DFT results

According to r2SCAN+U, CaMn2O6 (space group C2/m) has a VB1–VB2 splitting in the spin channel of the VBM of 0.21 eV.